formula & symmetry & case & theory & remark & result & lab value \\
\hline
ordered Ba$_{0.25}$Sr$_{0.75}$S & No. 65 & - & r2SCAN & - & lattice constant a 8.694 angstrom; b 12.29 angstrom; lattice parameter c 4.341 angstrom; mass density 3.784 g cm⁻³; mean NN distance 3.043 angstrom & - \\
CdBeSeTe & Pmm2 & - & revPBE0 & - & computed energy gap 2.59 eV & - \\
RbCsSc2Se4 & P-6m2 & - & PET-MAD-S 1.6 (machine-learned potential) & - & Voigt–Reuss–Hill shear modulus 26.66 GPa; polycrystalline Young's modulus (Hill) 65.62 GPa; C11 76.11 GPa; C12 23.28 GPa; C13 21.50 GPa; C33 80.86 GPa & - \\
CsLiSeO4 & F-43m & - & r2SCAN+D4 & - & ΔE$_f$ -1.58 eV atom⁻¹ & - \\
ScCu2GaO4 & P-3m1 & +0.75% biaxial strain in the (0001) plane & PBEsol & - & E(ε) − E(0) 0.817 meV/atom; average in-plane stress (tensile positive) 1.767 GPa & - \\
half-Heusler ZrRhBi & - & +2% biaxial strain parallel to (001), zero out-of-plane strain & r2SCAN & doubtful & static ε$_r$ 25.9 & - \\
Zn2Hg2SSe3 & P3m1 & - & PBEsol & - & ΔE$_f$ -0.41 eV atom⁻¹ & - \\
intermetallic Pt$_2$PdGa & No. 123 & - & HSE06 & - & density of electronic states g(E) within roughly 0.2 eV on either side of the Fermi level 0.364 states/eV per atom; avg. Fermi velocity v$_F$ 8.352 10⁵ m/s; Voigt–Reuss–Hill shear modulus 58.13 GPa; polycrystalline Young's modulus (Hill) 159.3 GPa; C11 306.4 GPa; C12 124.7 GPa & - \\
Lu$_2$AlSi$_2$ (lutetium aluminum silicide) & No. 71 & at the lattice parameters of Hf$_2$AlSi$_2$ & r2SCAN & - & electron-phonon mass enhancement parameter λ 0.283; mean free path l$_e$ of conduction electrons at 300 K 10.70 nm & - \\
BeZnGe$_2$Sb$_3$P & No. 1 & - & LDA & doubtful: the gap is so narrow that the bands may be crossed or inverted & computed smallest direct gap 0.370 eV & - \\
intermetallic Zr$_6$Cr$_3$IrPt$_2$ & No. 65 & - & PET-OMat-S (machine-learned potential) & - & bulk elastic modulus 141 GPa & - \\
GeSi$_5$ & No. 119 & - & PBEsol & - & cell volume per atom 20.5 Å³/atom & - \\
intermetallic CaRhCu$_4$ & No. 216 & - & HISS+SOC & - & computed energy gap 0.00 eV & - \\
Ti4ZrV3Ge4 & I-42m & - & r2SCAN & - & cell volume per atom 15.8 Å³/atom & - \\
ordered In$_{0.2}$Ga$_{0.8}$As & No. 44 & - & optB88-vdW & - & computed energy gap 0.00 eV & In0.2Ga0.8As (alloy, F-43m): band gap = 1.13 eV (film, 300 K, direct; epitaxial single crystal on (100) GaAs, n = 1e17-1e18 cm-3, electroreflectance) \\
intermetallic CaMg$_2$Pt$_3$ & No. 123 & at the lattice parameters of CaMg$_2$Au$_3$ & PBEsol & without LO-TO splitting & highest optical phonon frequency at Γ 260 1/cm & - \\